Simulation summary

orthorhombic ZrTi2VSi2Ge2 in Pmmm, orthorhombic, 2:2 superlattice by DFT-PBEsol -> average bond length from Ge to its 12 closest atoms 2.823 Å
orthorhombic ordered Sr3Sn0.5Ge0.5O in Pmma, orthorhombic, 2:2 superlattice by DFT-PBEsol -> average bond length from Ge to its 12 closest atoms 3.548 Å